First-principles data

Task: estimate the transition-state theory on ωB97M-V//r²SCAN+rVV10 result for the reaction [C8H18O3P]* + Ru(tmm)(CO)3 → [C8H18O3P]Ru(tmm)(CO)2* + CO (Ru(tmm)(CO)3 = tricarbonyl(trimethylenemethane)ruthenium) at a full inhibitor layer of octylphosphonic acid (bound by OctPO3H2 + OH* → PC8H18O3* + H2O; 0.7 per nm²) on methylated amorphous SiO2 (a model of SiOCH), with 2.8 Si-CH3 and 1.4 OH per nm² (1.45 nm² cell, gas at 10 Pa) (remark: not checked against measurements; an unconfirmed saddle; one patch of a glass that a learned potential made; the slab may have a lower form; with estimated vibrations).
Answer: Arrhenius activation energy of the reaction from the adsorbed state (250 °C) 1.83 eV, log10 of the rate constant of the reaction from the adsorbed state in s⁻¹ (250 °C) -4.6, log10 of the reverse rate constant in s⁻¹ (250 °C) 7.5 and log10 of the reaction probability per collision (250 °C) -16.5